crystal & space group & case & theory & remark & top zone-centre optical mode [cm^-1] \\
\hline
Ga3AlP2As2 & P3m1, no. 156 & under 4 GPa & DFT-r2SCAN & without LO-TO splitting & 448 \\
ordered Mg0.2Hg0.8Se & I-4m2, no. 119 & - & DFT-PBEsol & without LO-TO splitting & 280 \\
potassium diiodoaurate(I) & P63/mmc, no. 194 & - & AM05 & without LO-TO splitting & 210 \\
In4Bi & P-3m1 & -0.8% uniaxial strain along [1-100] & DFT-r2SCAN & without LO-TO splitting & 112 \\
ZnMgSSe & P4/mmm, no. 123 & - & WC & without LO-TO splitting & 275 \\
ordered Mg0.75Cd0.25O & Pmmm, no. 47 & - & PET-OMAD-S (machine-learned potential) & without LO-TO splitting & 561 \\
CaCu4In & F-43m & -1.5% uniaxial strain along [001] & DFT-r2SCAN & without LO-TO splitting & 252 \\
In2Te2BrI & Cm, no. 8 & - & PET-OMat-S+D3(BJ) (machine-learned potential) & without LO-TO splitting & 220 \\
Ta2ZrHfGe2 & I4mm, no. 107 & - & MACE-MPA-0 (machine-learned potential) & without LO-TO splitting & 226 \\
ZrHf2N & Cmmm, no. 65 & +2.4% strain applied along the [010] axis & DFT-PBEsol & without LO-TO splitting & 627 \\
ordered Hf0.2Zr0.8 & I4/m, no. 87 & - & HSEsol & without LO-TO splitting & 154 \\
Zn2HgCdS4 & I-4, no. 82 & - & DFT (LDA) & without LO-TO splitting & 335 \\